DFT results

Calculations on the yttrium scandium selenide YScSe2 (R-3m) with r2SCANh yield a computed energy gap of 0.00 eV.
Calculations on Ga2MoO6 (P42/mnm) with G₀W₀@r2SCAN yield a computed smallest vertical QP gap minus fundamental QP gap (G₀W₀ without e–h interaction) of 0.00 eV.
With DFT (r2SCAN), we obtain for intermetallic NdPt4Hg (F-43m) a mass per unit volume of 16.75 g cm⁻³, an E_compound − E_competing phases of -84 meV atom⁻¹ and an electronic density of states at the Fermi level N(EF) of 0.32 per eV per atom.
Calculations on HfZrCo4B4 (P4/mmm) with DFT (r2SCAN) yield a volume per atom of 10.1 Å^3/atom.
With r2SCANh, we obtain for BaZnAsF (P4/nmm) a magnetic moment of 0.00 μB per atom.
Calculations on intermetallic HfTi3 (P6_3/mmc) with r2SCAN+rVV10 yield a K0 of 116 GPa.
With DFT (r2SCAN), we obtain for a neutral lanthanum vacancy in lanthanum hafnium selenide La2HfSe5 (Pnma) (La-rich) an energy of formation of 7.12 eV.
With DD-RSH-CAM with spin-orbit coupling, we obtain for Rb2NaSbSe4 (I-42m) a computed DD-RSH-CAM direct–fundamental gap difference Eg,dir − Eg of 0.00 eV.
With BEEF-vdW, on RPBE's structures, we obtain for the (110) surface of Ti2CuSb3 (P-4m2) an adsorption energy ΔE_H calculated with the BEEF-vdW functional of -0.35 eV.
Calculations on Ba8Sr2Au3RhO16 (Pmm2) with DFT (r2SCAN) (remark: the magnetic order is undecided) yield a highest magnetic moment on any atom of 1.00 Bohr magnetons and a saturation magnetization of 0.05 T.
Calculations on the (010) AgAsSe surface (Pnma) with r2SCAN+rVV10 yield a surface energy γ of 0.46 J/m2.
Calculations on the zinc iron chromium oxide Zn2FeCr3O8 (R-3m) with r2SCAN+U yield a volume per atom of 10.4 Å^3/atom.
With HSE06+D3, we obtain for the cadmium zinc oxide CdZn4O5 (I-4) a formation energy of -1.41 eV per atom.
With DFT (r2SCAN), we obtain for LaZnSn (P63/mmc) a K0 of 64 GPa.
With DFT (r2SCAN), we obtain for CuGe2As3 (Cc) a surface energy γ of the lowest-energy face in its most stable termination of 0.72 J/m2 and an electron work function for the energetically most favorable surface orientation and termination of 4.77 eV.
Calculations on the titanium nitride Ti5N2 (C2/c) with DFT-LDA yield a formation energy of -1.34 eV per atom.
Calculations on the yttrium molybdenum oxide YMoO3 (Pnma) with r2SCAN+U+rVV10 yield a mass per unit volume of 6.31 g cm⁻³ and an E_compound − E_competing phases of -34 meV atom⁻¹.
With a search for surface states (r2SCAN+rVV10), we obtain for CuIn2AsTe2 (I-4m2) (remark: a narrow gap among heavy atoms, without spin-orbit coupling) a computed extension of empty surface states into the gap from the conduction band edge of 0.00 eV, a computed extent of occupied surface states into the band gap of 0.00 eV and a computed portion of the bandgap spanned by surface states of 0.00 eV.
With DFT (r2SCAN), we obtain for the (001) surface plane of copper tin tungsten sulfide Cu6SnWS8 (P-4m2) a surface energy γ of 0.39 J/m2.
With r2SCAN, from the elastic constants, we obtain for Ba2MgTeO6 (Fm-3m) a vL (polycrystal) of 6.01 km s⁻¹, a S-wave velocity VS of the polycrystalline aggregate of 3.52 km s⁻¹ and a Debye temperature θD calculated from elastic constants of 485 K.
Calculations on the tantalum beryllium silicide Ta2BeSi (P2_1/m) with DFT (r2SCAN) yield a mass per unit volume of 11.92 g cm⁻³, an E_compound − E_competing phases of -61 meV atom⁻¹, an energy of cohesion of 6.67 eV per atom and an electronic density of states at the Fermi level N(EF) of 0.20 per eV per atom.
Calculations on the scandium nickel telluride Sc6NiTe2 (P-62m) with DFT (r2SCAN) yield a mass per unit volume of 4.97 g cm⁻³, an energy of cohesion of 4.45 eV per atom and an electronic density of states at the Fermi level N(EF) of 1.081 per eV per atom.
Calculations on the (101) surface plane of niobium beryllium tin arsenide NbBe8Sn7As16 (I-4) with DFT (r2SCAN) (remark: may be polar) yield a surface energy γ of 0.78 J/m2.
With DFT (r2SCAN), we obtain for RuAsSe (P2_1/c) a mass per unit volume of 7.99 g cm⁻³, an E_compound − E_competing phases of 59 meV atom⁻¹ and an energy of cohesion of 4.38 eV per atom. As measured, RuAsSe (P21/c) has a density of 8.11 g/cm³ (arsenopyrite type, 298 K, X-ray density).